First-principles data

Formula & Symmetry & Case & Theory & Remark & Result \\
\hline
Ta$_2$NbW$_3$Mo$_6$ & Immm, #71 & (001) surface, 20.1 Å film & HSE06 hybrid DFT & - & work function φ 4.63 eV \\
URuSb & P-62m & Pt substituting for Ru (next to 3 Sb and 6 U), 1 in 9 & DFT-LDA & doubtful: it includes the strain energy of another functional's geometry & substitutional energy -0.31 eV \\